Computed values

crystal & space group & system & functional & remark & result \\
\hline
Bi2 Pt1 Sr6 & P-62m & neutral Pt-on-Bi antisite (PtBi), vs. pure elements, 27 atoms/cell & DFT (PBEsol) & - & defect formation energy 0.93 eV \\
Ti2Al3 & - & (100) film, about 8 Å thick ({110} on the underlying cubic axes) & HISS & - & average DOS within approximately ±0.2 eV of the Fermi level 0.427 states/eV per atom \\
Al3 As3 Ga1 P1 & Amm2 & neutral Ga-on-P antisite (GaP), supercell size: 64 atoms & DFT-LDA & - & total spin moment per cell 0.004 μB; maximum local spin moment 0.001 μB \\
Co4 Ta1 W1(10-10) surface & P-3m1 & 12.1 Å thick film & r2SCAN meta-GGA & - & average DOS within approximately ±0.2 eV of the Fermi level 1.292 states/eV per atom \\
TiNb3 & Fm-3m & - & OFR2 & - & average DOS within approximately ±0.2 eV of the Fermi level 1.795 states/eV per atom; mean Fermi speed 3.999 10⁵ m/s \\
Mg2Cd2ZnS5 & Imm2 & Te substituting for S (site 5 of 5), 1 in 15 & MACE-MPA-0 (machine-learned potential) & - & energy of substitution 1.12 eV \\
Cu1 P1 Se3 Tl1 & P2$_1$/c & Mg at the Tl position (MgTl), site fraction 1/8 & r2SCAN+rVV10 & doubtful: a missing or small moment may come from starting with too little spin, or none & calculated largest E$_g$ near the Fermi energy 1.421 eV; calculated ε(lowest unoccupied) − ε(highest occupied) 0.000 eV \\
As3 Bi4 & R-3m & Mg at the Bi position (MgBi) (3-fold site), site fraction 1/16 & DFT (PBEsol) & doubtful & energy of substitution -0.59 eV \\